First-principles data

## cubic Ir (iridium) in No. 225, unsupported (110) film with a thickness of 0.41 nm, made, 3 ML, T = 300 K, I ∥ [001]
RPBE on rescaled r²SCAN geometries results
remark: not checked against measurements
width-normalized ballistic conductance: 7.48 G₀/nm
ballistic conductance per unit cross-sectional area: 1.41 ×10¹⁵ S/m²
ballistic G/A as a fraction of the bulk value: 0.699
σ/σ_bulk (same constant τ): 0.370